1. chalcopyrite AgGaSe2 (space group I-42d): r2SCAN meta-GGA frequency of the lowest Γ-point optical mode (negative values denote imaginary frequencies) 24.78 cm⁻¹
2. cubic CsHgCl₃ (space group Pm3̄m): SevenNet-0 (machine-learned potential) frequency of the lowest Γ-point optical mode (negative values denote imaginary frequencies) 26.16 cm⁻¹
3. Si3C (space group P-3m1), +2% uniaxial strain along [11-20]: MEAM (force field) frequency of the lowest Γ-point optical mode (negative values denote imaginary frequencies) -53.68 cm⁻¹
4. rhombohedral ordered Ge₀.₅Si₅.₅C (space group R3m), -1.6% uniaxial deformation along [0001]: SevenNet-0 (machine-learned potential) frequency of the lowest Γ-point optical mode (negative values denote imaginary frequencies) 52.76 cm⁻¹
5. tetragonal Pt₂NiGa (space group P4/mmm): DFT (PBEsol) frequency of the lowest Γ-point optical mode (negative values denote imaginary frequencies) 73.34 cm⁻¹
6. tetragonal Ti₃Pt₃Ge₂Pb (space group I4̄m2): PET-OMAD-S (machine-learned potential) frequency of the lowest Γ-point optical mode (negative values denote imaginary frequencies) 66.54 cm⁻¹
7. monoclinic CdGeAsSb (space group Cc): DFT-LDA frequency of the lowest Γ-point optical mode (negative values denote imaginary frequencies) 39.01 cm⁻¹
8. PtNiAgAl3 (space group P4mm), on the lattice of PtNiCuAl3: r2SCAN meta-GGA frequency of the lowest Γ-point optical mode (negative values denote imaginary frequencies) 86.93 cm⁻¹
9. tetragonal NbNi₂Cu (space group P4/mmm), fixed NbIr₂Cu cell: HISS (remark: doubtful) frequency of the lowest Γ-point optical mode (negative values denote imaginary frequencies) 135.0 cm⁻¹
10. monoclinic Sn₃Se₂I₂ (space group C2/m), fixed Sn₃S₂I₂ cell: r2SCAN+rVV10 frequency of the lowest Γ-point optical mode (negative values denote imaginary frequencies) 46.13 cm⁻¹
11. tetragonal LiTlS (space group P4/nmm): vdW-DF2 frequency of the lowest Γ-point optical mode (negative values denote imaginary frequencies) 22.00 cm⁻¹
12. tetragonal AlCdPt₂In₂ (space group P4̄m2): PET-OMAD-S (machine-learned potential) frequency of the lowest Γ-point optical mode (negative values denote imaginary frequencies) 67.55 cm⁻¹